Within r2SCAN+rVV10, the band of the bend of CH bonded to two O (mixed with the antisymmetric O-C stretch of CH bonded to two O; the higher in wavenumber of 2 such; one mode per cell) at the reacting site after the step O-Ru(C5H5)* + HCOOH → O-Ru(O2CH)* + CpH (earlier: RuCp2 binds at O-H and loses Cp as CpH) on SiO₂(101) (α-cristobalite, 4.9 single silanols/nm²) (computational cell 1.6 nm² in area) (remark: the product may have lower forms) is found to have a share of the assigned vibration in the band of 68 %.